Simulation summary

r²SCAN run on hexagonal Cs2Sr2(O2)3 (P63/m) finished: volume = 25.4 Å³ per atom
r²SCAN+rVV10 run on orthorhombic MnCrTeSeI (Pnma) finished: magnetic moment = 1.60 μB per atom
PBEsol run on tetragonal BaAg2O2 (I41/amd) finished: density = 7.10 g/cm³
PET-OMat run on tetragonal BaU2O7 (I41/amd) finished: rise of pressure for each kelvin at fixed volume and 300 K by a learned potential = 2.76 MPa/K